DFT results

r2SCAN+D3(BJ)-ATM predicts that CdCu3SnSiO8 (R3m) has a magnetization M of 0.2 μB/atom.
PBE+D3(BJ) gives trigonal VHfSSe3 (P3m1, No. 156) (uniaxial [11-20] strain of +1%) a DOS within ~0.2 eV of EF of 0.311 states/eV per atom, a spin polarization ratio near the Fermi energy of 65.46 %, a maximum spin magnetic moment on a single atom of 1.185 Bohr magnetons, a strain energy of 0.647 meV atom⁻¹ and a uniaxial stress (tension positive) of 1.015 GPa.
In experiments on ZrCl3 (trigonal, P-3m1), the formation enthalpy is -714.2 kJ/mol (298 K). rSCAN predicts that hexagonal ZrCl3 (zirconium(III) chloride) (P6_3/mcm, No. 193) (remark: doubtful: it includes the strain energy of another functional's geometry) has an enthalpy of formation of -2.1 eV per atom.
DFT (LDA) gives tetragonal Ga3AlAs4 (P-4m2, No. 115) a lowest optical phonon frequency at Γ (imaginary shown as negative) of 62.19 cm⁻¹.